DFT results

crystal  space group  functional  crystal density [g/cc]
rhombohedral LiBeTiF7  R3, #146  r²SCAN+U  2.15